Within r²SCAN, Ti3MnFe4Co4AlSi3 (space group No. 160) is found to have an atomic volume of 11.4 Å^3/atom.